{"formula": "orthorhombic RuCu2Te3", "sg": "Cmc21", "xc": "r2SCAN+rVV10", "volume [Å³ per atom]": 20.6}
{"formula": "V5Fe4B2", "sg": "Cmmm", "xc": "r2SCAN", "largest atomic moment [μB]": 2.54, "magnetisation [T]": 0.40, "size of the spin polarisation at Fermi level [%]": 27}
{"formula": "orthorhombic AuCuAgNaS2", "sg": "Fddd", "xc": "r2SCAN", "volume [Å³ per atom]": 19.7}
{"formula": "triclinic Ga2PtCoO6", "sg": "P-1", "xc": "r2SCAN+U", "density [g/cm³]": 7.37, "energy above competing phases [meV/atom]": 60}
{"formula": "orthorhombic MnSrO2", "sg": "Pca21", "xc": "r2SCAN", "magnetic moment [μB per atom]": 0.00}
{"formula": "orthorhombic Ba3TeS2", "sg": "Pnma", "case": "compare: mixture", "xc": "LDA", "volume in LDA [Å³ per atom]": 33.87, "formation energy in LDA [eV per atom]": -2.031}
{"formula": "hexagonal SnCuP", "sg": "P63mc", "xc": "r2SCAN+rVV10", "volume [Å³ per atom]": 19.9}
{"formula": "trigonal TiCaP2O6", "sg": "P312", "xc": "r2SCAN+U", "volume [Å³ per atom]": 13.2}